Calculations on Na<sub>2</sub>Li<sub>9</sub>MgGeV<sub>11</sub>O<sub>36</sub> (P1, No. 1) with r²SCAN yield a calculated band gap of 3.05 eV.
Calculations on intermetallic Cu<sub>24</sub>Al<sub>7</sub>Sn(001) (I4/mmm, No. 139) with r²SCAN yield a surface energy of 1.59 J/m2.
With r²SCAN, we obtain for Co₄ZnB₄ (Immm, orthorhombic) a net magnetic moment of 0.00 μB/atom.
Calculations on Sr2NiBON (P4/nmm) with r2SCAN+rVV10 yield a bulk modulus of 111 GPa.
With r²SCAN, we obtain for KGaTe<sub>2</sub> (potassium gallium telluride) (I4/mcm, No. 140) a density of 4.63 g/cm³, an energy above competing phases of -38 meV/atom and a cohesive energy of 2.90 eV/atom.
Calculations on W<sub>10</sub>Mg<sub>6</sub>Li<sub>3</sub>NaN<sub>20</sub>(010) (Pmm2, No. 25) with the study of adsorption in HSE06 (starting from r2SCAN's structures) yield an adsorption energy of Cl by HSE06 of -1.29 eV.
Calculations on Ca<sub>3</sub>SiO(100) (Pnma, No. 62) with r²SCAN yield a surface energy of 0.84 J/m2.
Calculations on Be<sub>3</sub>GePN<sub>5</sub>(201) (C2, No. 5) with r²SCAN yield a surface energy of 2.53 J/m2.
Calculations on Sr<sub>7</sub>EuMg<sub>8</sub>O<sub>16</sub> (strontium europium magnesium oxide) (Pm, No. 6) with r2SCAN0 yield a calculated band gap of 3.14 eV.
With r²SCAN, we obtain for the (11-2) surface of Sc<sub>2</sub>GaAlO<sub>6</sub> (scandium gallium aluminum oxide) (P2<sub>1</sub>/c, No. 14) (against: SiC) a semilocal ionisation energy of 7.66 eV and a semilocal electron affinity of 2.38 eV.
With r2SCAN+rVV10, we obtain for Y<sub>8</sub>C<sub>3</sub>N (R-3m, No. 166) a formation energy of -0.65 eV/atom.
With r²SCAN, we obtain for Fe5Ga (Cmmm) a shear modulus of 60 GPa and a Young's modulus of 160 GPa.